Crystal & Symmetry & Theory & Lowest zone-center optical phonon frequency (negative if imaginary) [cm^-1] \\
\hline
Ge2 Si4 Ti2 W1 & C2/m & PET-MAD-S 1.6 (machine-learned potential) & 123.8 \\
C1 F1 N1 & I4mm & r²SCAN+D3(BJ) & 136.6 \\
Ca1 Ga2 Ge1 Pd1 & I4mm & DFT (PBEsol) & 94.32 \\
Au2 La1 Li2 & I4/mmm & DFT (PBEsol) & 65.00 \\